[PET-OMAD-S (machine-learned potential)] V5Si3 (space group I4/mcm), (101) surface, 10.4 Å film: surface energy = 2.55 J/m2
[r²SCAN] BiSn2SbTe5 (0 1 0) surface (space group Cm), 12.4 Å film: surface energy = 0.17 J/m2
[PET-OMAD-S+D3(BJ) (machine-learned potential)] GaInBP3 (0 1 0) surface (space group Cm), 5.5 Å film: surface energy = 1.14 J/m2
[r2SCAN+SOC] Sc3La2 (11-20) surface (space group R-3m), 6.8 Å film (remark: doubtful: it includes the strain energy of another functional's geometry): surface energy = 1.07 J/m2
[GGA-PBEsol] In2Ba3Ge2 (1 0 0) surface (space group Immm), 11.2 Å film: surface energy = 0.77 J/m2
[PET-OMAD-S (machine-learned potential)] CaZnPH (space group R-3m), (11-20) surface, 9.9 Å film: surface energy = 0.82 J/m2
[r2SCAN+rVV10] Ti4FeRh (space group P4/mmm), (101) surface, 11.4 Å film (remark: doubtful: it includes the strain energy of another functional's geometry): surface energy = 2.73 J/m2
[GGA-PBEsol] SnGeBi2Se5 (0 1 0) surface (space group Cm), 8.7 Å film: surface energy = 0.27 J/m2